DFT results

MgZnMo$_2$N$_4$ in P$\bar{3}$m1, trigonal was studied in mTASK, where its theoretical minimum vertical band gap equals 2.274 eV.